- AlO6RuSr (P312): r2SCAN shifted to the HSE06 gap calculated absorption edge offset above Eg 0.00 eV, photon energy at which the direct absorption coefficient reaches 10 μm⁻¹ 1.39 eV, maximum theoretical PV efficiency for a 0.5-micrometer-thick absorber (direct absorption only) 33.4 %
- BiMg3Sb (P-1): r2SCAN+rVV10 shifted to the HSE06 gap calculated absorption edge offset above Eg 0.48 eV, photon energy at which the direct absorption coefficient reaches 10 μm⁻¹ 2.48 eV, α at 589 nm (direct transitions only) 3.5 per μm, maximum theoretical PV efficiency for a 0.5-micrometer-thick absorber (direct absorption only) 20.8 %
- LaTe2 (lanthanum ditelluride) (Immm): r2SCAN+rVV10 shifted to the HSE06 gap calculated absorption edge offset above Eg 0.56 eV, photon energy at which the direct absorption coefficient reaches 10 μm⁻¹ 1.93 eV, α at 589 nm (direct transitions only) 10 per μm, maximum theoretical PV efficiency for a 0.5-micrometer-thick absorber (direct absorption only) 7.9 %
- NaC2O3N2H3 (P2_1/m): r2SCAN shifted to the HSE06 gap calculated absorption edge offset above Eg 0.00 eV, photon energy at which the direct absorption coefficient reaches 10 μm⁻¹ 3.21 eV, α at 589 nm (direct transitions only) 0.00 per μm, maximum theoretical PV efficiency for a 0.5-micrometer-thick absorber (direct absorption only) 3.1 %
- CdS (cadmium(II) sulfide) (P6_3mc): r2SCAN+rVV10 shifted to the HSE06 gap calculated absorption edge offset above Eg 0.02 eV, photon energy at which the direct absorption coefficient reaches 10 μm⁻¹ 3.47 eV, α at 589 nm (direct transitions only) 0.00 per μm, maximum theoretical PV efficiency for a 0.5-micrometer-thick absorber (direct absorption only) 18.0 %
- C16H16CuN2S4 (P21/c): r2SCAN+rVV10 shifted to the HSE06 gap calculated absorption edge offset above Eg 1.18 eV, photon energy at which the direct absorption coefficient reaches 10 μm⁻¹ 3.39 eV, α at 589 nm (direct transitions only) 0.00 per μm, maximum theoretical PV efficiency for a 0.5-micrometer-thick absorber (direct absorption only) 2.1 %
- Np2O8Pb (C2/m): r2SCAN shifted to the HSE06 gap with spin–orbit coupling calculated absorption edge offset above Eg 0.23 eV, photon energy at which the direct absorption coefficient reaches 10 μm⁻¹ 2.34 eV, α at 589 nm (direct transitions only) 2.9 per μm, maximum theoretical PV efficiency for a 0.5-micrometer-thick absorber (direct absorption only) 20.4 %
- FeO (iron monoxide) (C2/c): r2SCAN+U shifted to the HSE06 gap calculated absorption edge offset above Eg 1.16 eV, photon energy at which the direct absorption coefficient reaches 10 μm⁻¹ 3.93 eV, α at 589 nm (direct transitions only) 0.00 per μm, maximum theoretical PV efficiency for a 0.5-micrometer-thick absorber (direct absorption only) 1.9 %